1. Mg₂AgAlS₄ [I4̄2m], Cu_Mg center, 1 in 10: r2SCAN+D3(BJ)-ATM net spin moment of the cell 1 μB, largest spin moment on one atom 0.385 μB
2. Ba3Ti4O9 [R-3m], Cs substituting for Ba (12-fold site), 1 in 6: DFT (LDA) (remark: doubtful: the run may have ended in a false, metastable or unconverged electronic or spin state) spin polarisation near the Fermi level 0.73 %, net spin moment of the cell 0.290 μB, largest spin moment on one atom 0.052 μB
3. Li₄CuCl₅ [R3m], V_Li⁰ center (site 1 of 4), 40-atom cell: BEEF-vdW (remark: doubtful: the moment doesn't fit the electron count, so bands are partly filled on this k-mesh) net spin moment of the cell 0.797 μB, largest spin moment on one atom 0.164 μB
4. Rh₆SnPb [Cmmm]: HSE12 calculated band gap 0.00 eV
5. MgLaZn2In [F222]: vdW-DF-cx density of states within about 0.4 eV of the Fermi level 0.563 states/eV per atom
6. TiWCo₆Al₄ [Pmmm]: DFT (PBEsol) volume 11.9 Å³/atom
7. Y₂IrPd₃Ga₄ [P4̄m2]: DFT (r2SCAN) lattice constant a 4.181 Å, lattice constant c 10.38 Å
8. PdNiF₆ [R3̄], Co_Ni center, 1 in 4: DD-RSH-CAM calculated widest gap near the Fermi level 2.618 eV, calculated gap between filled and empty levels 2.618 eV, net spin moment of the cell 9 μB, largest spin moment on one atom 2.793 μB
9. Ta₈Zn, film with its surfaces parallel to the (110) planes, about 14 Å thick, with Nb for the outermost Ta: DFT (PBEsol) mean distance to the nearest neighbour 2.759 Å, height between the outermost atoms 11.13 Å, distance from a replaced site to the nearest atom of the rest of the film 2.742 Å
10. MgCu₅ [C2/m], (100) surface, 15.5 Å film: DFT (r2SCAN) work function 4.39 eV
11. Cu₂ZnGeS₂Se₂ [Fmm2], Cu_S⁰ center, 40-atom cell: DFT (PBEsol) (remark: doubtful) net spin moment of the cell 0.381 μB, largest spin moment on one atom 0.043 μB
12. NiGaSn [F4̄3m], Si_Ga center, 1 in 8: DFT (LDA) density of states within about 0.4 eV of the Fermi level 0.363 states/eV per atom